Calculated properties

cobalt aluminate (Fd-3m) (double counting: fixed, kelvin: 600) was studied in PBEsol+DMFT at 600 K with a fixed double counting, paramagnetic, where its largest long-lived local moment of the paramagnet along a single axis from dynamical mean-field theory equals 2.8 μB and its largest unscreened (instantaneous) local moment along one axis within DMFT equals 2.84 μB.
Within PBEsol+DMFT at 600 K with a fixed double counting, paramagnetic, the cesium nickel iron oxide Cs2NiFeO4 (I-4) (double counting: fixed, kelvin: 600) is found to have a largest long-lived local moment of the paramagnet along a single axis from dynamical mean-field theory of 3.5 μB and a largest unscreened (instantaneous) local moment along one axis within DMFT of 3.66 μB.
the potassium lanthanum vanadium oxide KLaVO4 (P4/nmm) (double counting: following, kelvin: 600) was studied in PBEsol+DMFT at 600 K, paramagnetic, where its largest long-lived local moment of the paramagnet along a single axis from dynamical mean-field theory equals 1.0 μB and its largest unscreened (instantaneous) local moment along one axis within DMFT equals 1.56 μB.
orthorhombic copper germanate (Pmma) (double counting: following, kelvin: 600) was studied in PBEsol+DMFT at 600 K, paramagnetic, where its largest long-lived local moment of the paramagnet along a single axis from dynamical mean-field theory equals 0.9 μB and its largest unscreened (instantaneous) local moment along one axis within DMFT equals 0.94 μB.
the cesium niobium vanadium bromide Cs2NbVBr6 (P-3m1) (double counting: following, kelvin: 600) was studied in PBEsol+DMFT at 600 K, paramagnetic, where its largest long-lived local moment of the paramagnet along a single axis from dynamical mean-field theory equals 2.8 μB and its largest unscreened (instantaneous) local moment along one axis within DMFT equals 2.95 μB.
BeMnCl4 (I-4) (double counting: following, kelvin: 600) was studied in PBEsol+DMFT at 600 K, paramagnetic, where its largest long-lived local moment of the paramagnet along a single axis from dynamical mean-field theory equals 4.9 μB and its largest unscreened (instantaneous) local moment along one axis within DMFT equals 4.88 μB.
Within PBEsol+DMFT at 600 K with a fixed double counting, paramagnetic, the lithium nickel chloride Li6NiCl8 (Fm-3m) (double counting: fixed, kelvin: 600) is found to have a largest long-lived local moment of the paramagnet along a single axis from dynamical mean-field theory of 1.7 μB and a largest unscreened (instantaneous) local moment along one axis within DMFT of 1.73 μB.
Within PBEsol+DMFT at 600 K, paramagnetic, cupric oxide (Cccm) (double counting: following, kelvin: 600) is found to have a largest long-lived local moment of the paramagnet along a single axis from dynamical mean-field theory of 0.8 μB and a largest unscreened (instantaneous) local moment along one axis within DMFT of 0.94 μB.
Within PBEsol+DMFT at 600 K, paramagnetic, elpasolite Cs2KCoF6 (double counting: following, kelvin: 600) is found to have a largest long-lived local moment of the paramagnet along a single axis from dynamical mean-field theory of 3.8 μB and a largest unscreened (instantaneous) local moment along one axis within DMFT of 3.82 μB.
Within PBEsol+DMFT at 600 K with a fixed double counting, paramagnetic, FeVO3 (R-3) (double counting: fixed, kelvin: 600) is found to have a largest long-lived local moment of the paramagnet along a single axis from dynamical mean-field theory of 3.7 μB and a largest unscreened (instantaneous) local moment along one axis within DMFT of 3.79 μB.
VBr3 (P63/mcm) (double counting: following, kelvin: 600) was studied in PBEsol+DMFT at 600 K, paramagnetic, where its largest long-lived local moment of the paramagnet along a single axis from dynamical mean-field theory equals 2.0 μB and its largest unscreened (instantaneous) local moment along one axis within DMFT equals 2.32 μB.
Within PBEsol+DMFT at 600 K, paramagnetic, Li2NiAlO4 (P-1) (double counting: following, kelvin: 600) is found to have a largest long-lived local moment of the paramagnet along a single axis from dynamical mean-field theory of 1.0 μB and a largest unscreened (instantaneous) local moment along one axis within DMFT of 1.34 μB.
vaesite (nickel disulfide) (double counting: fixed, kelvin: 600) was studied in PBEsol+DMFT at 600 K with a fixed double counting, paramagnetic, where its largest long-lived local moment of the paramagnet along a single axis from dynamical mean-field theory equals 0.5 μB and its largest unscreened (instantaneous) local moment along one axis within DMFT equals 1.14 μB.
SrCrTeO6 (Cc) (double counting: following, kelvin: 600) was studied in PBEsol+DMFT at 600 K, paramagnetic, where its largest long-lived local moment of the paramagnet along a single axis from dynamical mean-field theory equals 2.0 μB and its largest unscreened (instantaneous) local moment along one axis within DMFT equals 2.33 μB.
Within PBEsol+DMFT at 600 K, paramagnetic, Ba2CuO2Cl2 (I4/mmm) (double counting: following, kelvin: 600) is found to have a largest long-lived local moment of the paramagnet along a single axis from dynamical mean-field theory of 0.8 μB and a largest unscreened (instantaneous) local moment along one axis within DMFT of 0.92 μB.
BeMnSiO4 (I-4) (double counting: following, kelvin: 600) was studied in PBEsol+DMFT at 600 K, paramagnetic, where its largest long-lived local moment of the paramagnet along a single axis from dynamical mean-field theory equals 4.9 μB and its largest unscreened (instantaneous) local moment along one axis within DMFT equals 4.88 μB.
Tl2NiMnCl6 (P4/mmm) (double counting: following, kelvin: 600) was studied in PBEsol+DMFT at 600 K, paramagnetic, where its largest long-lived local moment of the paramagnet along a single axis from dynamical mean-field theory equals 4.8 μB and its largest unscreened (instantaneous) local moment along one axis within DMFT equals 4.84 μB.
Within PBEsol+DMFT at 600 K with a fixed double counting, paramagnetic, the cesium iron tin sulfide CsFeSnS3 (Fmm2) (double counting: fixed, kelvin: 600) is found to have a largest long-lived local moment of the paramagnet along a single axis from dynamical mean-field theory of 2.6 μB and a largest unscreened (instantaneous) local moment along one axis within DMFT of 2.91 μB.
the iron niobium chloride FeNbCl6 (C2) (u: 4.4, double counting: fixed, kelvin: 600) was studied in PBEsol+DMFT at 600 K with U = 4.4 eV and a fixed double counting, paramagnetic, where its largest long-lived local moment of the paramagnet along a single axis from dynamical mean-field theory equals 3.7 μB and its largest unscreened (instantaneous) local moment along one axis within DMFT equals 3.74 μB.
FeV2SbO8 (Cmmm) (double counting: following, kelvin: 600) was studied in PBEsol+DMFT at 600 K, paramagnetic, where its largest long-lived local moment of the paramagnet along a single axis from dynamical mean-field theory equals 4.6 μB and its largest unscreened (instantaneous) local moment along one axis within DMFT equals 4.69 μB.
Within PBEsol+DMFT at 600 K, paramagnetic, elpasolite Cs2KFeF6 (double counting: following, kelvin: 600) is found to have a largest long-lived local moment of the paramagnet along a single axis from dynamical mean-field theory of 4.8 μB and a largest unscreened (instantaneous) local moment along one axis within DMFT of 4.81 μB.
the yttrium chromium oxide Y2CrO5 (Pnma) (double counting: fixed, kelvin: 600) was studied in PBEsol+DMFT at 600 K with a fixed double counting, paramagnetic, where its largest long-lived local moment of the paramagnet along a single axis from dynamical mean-field theory equals 2.0 μB and its largest unscreened (instantaneous) local moment along one axis within DMFT equals 2.34 μB.
Within PBEsol+DMFT at 600 K, paramagnetic, V2IBr5 (Cm) (double counting: following, kelvin: 600) is found to have a largest long-lived local moment of the paramagnet along a single axis from dynamical mean-field theory of 2.1 μB and a largest unscreened (instantaneous) local moment along one axis within DMFT of 2.35 μB.
Within PBEsol+DMFT at 600 K, paramagnetic, the manganese oxide Mn5O8 (C2/m) (double counting: following, kelvin: 600) is found to have a largest long-lived local moment of the paramagnet along a single axis from dynamical mean-field theory of 4.8 μB and a largest unscreened (instantaneous) local moment along one axis within DMFT of 4.83 μB.